Calculated properties

According to DFT-LDA, the (1 1 0) face of Pb6S5Te (#10) (thickness t = 11.0 Å) has a specific surface energy of 0.51 J m⁻².